W in place of one Si atom 3.5 Å below the Ni-terminated δ-Ni2Si(100) surface, axes b < a < c by RPBE on rescaled rev-vdW-DF2 geometries (remark: the same calculation in rev-vdW-DF2 missed its lab check on pure metals; the clean slab may be magnetic; metastable, as a structure with a displaced host atom lies lower) => substitution energy (W taken from solid W, Si returned to solid Si) 2.67 eV
OH-terminated amorphous SiO$_2$ (4.1 OH nm⁻²), reaction O-H* + Ta(NMe2)5 → O-Ta(NMe2)4* + HNMe2 (Ta(NMe2)5 = pentakis(dimethylamido)tantalum) at a full inhibitor layer of bis(dimethylamino)dimethylsilane (bound by SiMe2(NMe2)2 + H* → SiC4H12N* + C2H7N; 2.1 per nm²), lateral cell area: 1.45 nm² by ωB97M-V//r2SCAN+rVV10 (remark: not checked against measurements; an unconfirmed saddle; one patch of a glass that a learned potential made; the slab has a lower form) => transition-state energy (relative to the separated reactants) 0.03 eV, activation barrier (from the adsorbed state) 0.94 eV, shift of the transition-state energy by the inhibitor (inhibited less uninhibited surface, each at its best site) 1.18 eV